When a neutral platinum-site vacancy (next to 2 Fe, 6 Ni and 4 Pt) in FePt6Ni5 (space group Cmmm) (36-site supercell, all Δμ = 0 relative to the elemental phases) is calculated with DFT (PBEsol), the formation energy E_f is 1.9 eV.

We ran HSEsol on the EuCdPb(11-20) surface (space group P63mc) (d_slab = 7.5 Å) (remark: doubtful: it includes the strain energy of another functional's geometry) and found that its surface formation energy is 0.8 J/m².

When the Y2NiZnO6(11-20) surface (space group R-3) (d_slab = 5.4 Å) is calculated with DFT (PBEsol), the ionisation energy is 6.1 eV.

We ran PET-OMat-S (machine-learned potential) on ordered Ta0.25Nb0.75W (space group I4mm) and found that its bulk modulus K is 226 GPa.

When a neutral palladium-site vacancy (site 3 of 5) in CrPd14Te (space group P4/mmm) (32-site supercell, all Δμ = 0 relative to the elemental phases) is calculated with DFT (PBEsol), the formation energy E_f is 1.7 eV.

We ran hybrid DFT (HSE06) on zirconium substituting for hafnium in ordered HfTa1.5Nb1.5C4 (space group C2/m) (1 of 4 replaced) and found that its electronic DOS in a window of about ±0.4 eV centered on the Fermi energy is 0.259 states/eV per atom.

We ran SevenNet-l3i5 (machine-learned potential) on Ir3CoSi2 (space group Pmc21) and found that its Hill-averaged shear modulus GH is 68.99 GPa, its VRH-averaged elastic modulus E is 189.2 GPa, its Hill-averaged Poisson ratio is 0.371, its longitudinal wave speed cL in a polycrystal is 4.809 km s⁻¹, its S-wave velocity of the polycrystalline material is 2.179 km s⁻¹ and its Debye temperature ΘD from the average sound velocity is 309.7 K.

When Sr5Nb4O15 (space group P-3m1) is calculated with DFT (PBEsol), the average electron effective mass is 0.77 m0.